crystal & space group & method & remark & enthalpy of formation [eV per atom] \\
\hline
Nb2TiVO8 & Cmmm & HSE06 & doubtful: it includes the strain energy of another functional's geometry & -2.83 \\